Ru$_\text{Fe}$ in triclinic FeSi$_4$P$_4$ (No. 1) (1/4 substitution) was studied in DFT (r2SCAN), where its cell length a equals 4.890 Å, its cell parameter along the b axis equals 5.569 Å, its lattice parameter c equals 6.087 Å, its mean distance between the dopant and its 6 nearest neighbours equals 2.374 Å and its relative change in volume per atom equals 1.520 %.

Within DFT (r2SCAN), In$_\text{Cd}$ (site 3 of 4) in trigonal Cd$_4$Zn$_4$Se$_7$Te (No. 156) (1/12 substitution) is found to have a cell length a of 4.185 Å, a lattice parameter c of 28.07 Å, a mean distance between the dopant and its 4 nearest neighbours of 2.778 Å and a relative change in volume per atom of 0.704 %.

Within DFT (r2SCAN), Pb$_\text{Ga}$ in trigonal Ta$_{10}$Ga$_6$C (No. 162) (1/12 substitution) is found to have a cell length a of 7.740 Å, a lattice parameter c of 5.269 Å, a mean distance between the dopant and its 12 nearest neighbours of 2.935 Å and a relative change in volume per atom of 1.713 %.

As$_\text{Ge}$ (site 9 of 11) in triclinic SnGe$_{11}$ (No. 1) (1/33 substitution) was studied in DFT (r2SCAN), where its cell length a equals 4.079 Å, its cell parameter along the b axis equals 8.163 Å, its lattice parameter c equals 9.117 Å, its mean distance between the dopant and its 4 nearest neighbours equals 2.547 Å and its relative change in volume per atom equals 0.843 %.